{"compound": "Sc(TeO3)F", "space_group": "Pnna", "system": "point defect N_O, 8e Wyckoff site, (x, y, z) = (0.05, 0.16, 0.35)", "method": "r2SCAN with HSE06 band edges", "(0/-) defect level above the top of the valence band [eV]": 1.69, "(0/-) defect level below the bottom of the conduction band [eV]": 2.91}